[RPBE ΔSCF on r²SCAN+rVV10 geometries] Ir(111) surface with a 1/4 ML (2×2) oxygen overlayer in fcc hollow sites, O atom (in CO; bonded to C; one of 2 alike) of reacted Cr(CO)6 (split into C4CrO4 (on Ir), CO2 (with O from the slab, with no bond to the surface) and CO (on Ir)), θ = 0.98 nm⁻² (remark: not checked against measurements; other products may be lower): core-level O 1s binding-energy shift (relative to O bonded to C in gaseous Cr(CO)6, after adding the adsorbate-free surface's work function) = -2.36 eV
[r²SCAN ΔSCF on r²SCAN+rVV10 geometries] Si(100)-(2×1):H with H–Si–Si–H dimers, surface Si atom (bonded to 4 Si, and to Cu of the adsorbate; 1.2 Å below the adsorbate-free surface's top heavy atom) beside the adsorbed product of the step Si-H* + Cu(hfac)2 → Si-Cu(hfac)* + Hhfac, θ = 0.85 nm⁻² (remark: its lab check passed, but had no case like this; the product may have lower forms): core-level Si 2p3/2 binding energy (from the vacuum level of the adsorbate-free surface, calibrated to one measured line) = 104.13 eV, core-level Si 2p3/2 binding-energy shift (relative to the substrate's own line) = 0.28 eV, initial-state part of the Si 2p3/2 shift (relative to the substrate's own line) = 0.25 eV, final-state (screening) part of the Si 2p3/2 shift (relative to the substrate's own line) = 0.03 eV
[rev-vdW-DF2] reaction NiCp2* → Ni(Cp)* + (Cp)* on Al-terminated Ni2Al3(10-11) (remark: DFT didn't follow the whole path; the saddle is mainly another motion than the bond's breaking): Ni-C distance in the transition state (breaking bond) = 2.16 Å, magnitude of the transition state's imaginary frequency (rigid slab) = 87 cm-1, net Bader charge on the adsorbate in the transition state = -1.79 e, zero-point correction to the forward barrier = -0.12 eV
[PBEsol on r²SCAN+rVV10 geometries] a free-standing (-111) film of 6 cation layers cut from monoclinic (P21/c) Hf0.5Zr0.5O2, Hf and Zr in alternate planes, 2×1 cell, bare, doped with 2 La for Hf and 1 O vacancy per 88 Å² cell, dopants in the middle layers (remark: not checked against measurements): solution energy (taking up hexagonal La2O3 and giving off monoclinic HfO2) = 0.979 eV per La, magnitude of the change on doping in the vacuum-level step = 0.30 eV
[ωB97M-V/SMD//B3LYP-D4] intermediate in the aqueous cleavage of the Sn-O bond of Sn(OH)3-OSn(OH)2CH3 (a cluster model of a tin-oxo resist) by HCl, 3 further explicit waters, etchant at 1 mol/L, its parts already together, a path on which the metal first binds the new group; at this point: with the bond whole and a new group other than water on the metal: Sn-O Wiberg bond order (bond to the leaving group) = 0.39
[PBE0-D3(BJ)//ωB97X-D3(BJ)] metathesis reaction Sc(C₂H₅)Br₂ + Zn(C₂H₅)₂ → Sc(C₂H₅)₂Br + Zn(C₂H₅)Br in the gas phase (remark: not checked against measurements): reaction enthalpy at 298 K = 47.5 kJ/mol
[r²SCAN+rVV10] bare β-Si₃N₄ (0001) surface, C atom (in C11H22HfN3; bonded to 3 H and N; one of 6 alike) of reacted HfCp(NMe2)3 (split into C11H22HfN3 (on N and Si) and H (on N)), θ = 0.67 nm⁻² (remark: the surface is metastable, as it has a lower form; other products may be lower): bond length C-H = 1.09 Å, bond length C-N = 1.48 Å, height above the adsorbate-free surface's top heavy atom = 2.1 Å
[rev-vdW-DF2] a single Ag adatom on monolayer MoSe2, unreacted with the surface (remark: the same calculation in r2SCAN+rVV10 missed its lab check): binding energy against the free atom (positive if bound) = 0.70 eV
[TASK on r²SCAN geometries] cubic SrTiO₃ (Pm-3m) doped with W on 3.7% of the Ti sites (6.2×10²⁰ cm⁻³), periodic dopants in charge state q = 0, undoped lattice parameters from r2SCAN, w/o SOC (remark: not checked against measurements): shift on doping of the lowest level into which the valence band edge splits = -0.208 eV, spectral weight of the lowest level into which the valence band edge splits = 17 %, shift on doping of the second-lowest level into which the valence band edge splits = -0.049 eV, spectral weight of the second-lowest level into which the valence band edge splits = 82 %
[r²SCAN] zinc-blende ZnS, vacancy-chlorine pair (V(Zn)–Cl(S)), most favourable atomic arrangement for each defect charge (remark: not checked against measurements): isotropic principal value of the elastic dipole (positive if it expands the crystal) (charge -1, Fermi level at the valence band top) = -2.7 eV
[HSE06 on r²SCAN geometries] a-InZnO (In:Zn = 1:5), O atom (bonded to 1 In and 3 Zn; 2.94 Å from the defect) at interstitial H (charge -1; as H on metal; nearest metals Zn at 1.7 Å, In at 1.9 Å, Zn at 2.7 Å, Zn at 2.8 Å and Zn at 3.0 Å) (remark: such values missed their lab check; a learned potential made the glass; usually not the lowest form at this charge; includes a lasting rearrangement of the glass; the sign means little, as η is near 1): quadrupole coupling C_Q of ¹⁷O = 1.68 MHz
[rev-vdW-DF2] solid Cu(C5H2F7N2)2 (C5H2F7N2 has SMILES N=C(C(F)=C([NH-])C(F)(F)F)C(F)(F)F), molecular crystal, space group P21/c, Z = 4 in the primitive cell (remark: this method missed its lab check on differences between like compounds): change in zero-point energy on sublimation = -2.6 kJ/mol